DFT results

Formula & Space group & System & Functional & sum of C atomic spin populations [electrons] & sum of Ga atomic spin populations [electrons] & sum of Si atomic spin populations [electrons] \\
\hline
3C-carborundum & F-43m, No. 216 & substitutional gallium impurity at the silicon site, 3C host, spin-1/2 center in the 0 charge state, symmetry close to C_3v & DD-PBE0 on HSE06 geometries & 0.91 & 0.04 & 0.05 \\